1. Co1 La1 Sc2 Y1 (space group P4/mmm): r2SCAN meta-GGA G 32.8 GPa, Young's modulus 82.8 GPa, Poisson ratio (ν) 0.26, calculated density 4.71 g/cm^3, incompressibility K 58.4 GPa, elastic anisotropy (universal index) 0.03
2. Mo1 V1 (space group Pm-3m): r2SCAN meta-GGA G 65.9 GPa, Young's modulus 181 GPa, Poisson ratio (ν) 0.37, calculated density 8.54 g/cm^3, incompressibility K 239 GPa, elastic anisotropy (universal index) 1.4